DFT results

Calculations on a sheet of MoSTe (+2% uniaxial strain along the shortest lattice vector) with GGA-PBEsol yield a calculated bandgap energy of 0.91 eV.

With PBE+D3(BJ), we obtain for In6SbAs5 (No. 156) (uniaxial [0001] strain of -1%) a calculated bandgap energy of 0.00 eV.